DFT-PBEsol run on CoPt3Ni2 (space group C2/m), +1.5% biaxial strain in (001), no Poisson relaxation finished: magnetic moment = 0.7 μB/atom
DFT-PBEsol run on SnSrTi2O6 (space group P4mm) (remark: doubtful) finished: electron effective mass = 0.70 m_e